Computed values

According to AM05, GaAl2Ag3O6 (#12) (remark: doubtful: it includes the strain energy of another functional's geometry) has a formation energy referenced to the R-3m phases of AgAlO2 and AgGaO2 of 4.368 meV atom⁻¹.